When the reaction O-SiH2(NEt2)* + H2 → O-SiH3* + HNEt2 (co-reactant's ligand exchange; following O-H* + SiH2(NEt2)2 → O-SiH2(NEt2)* + HNEt2; the grafted Si is bonded to one O of the surface) on α-cristobalite SiO2(101) with 4.9 single silanols per nm² (1.63 nm² cell) is calculated with HSE06-D3(BJ)//r2SCAN+rVV10, the post-reaction slab LUMO (vs. vacuum, any volatile product removed) is -1.29 eV.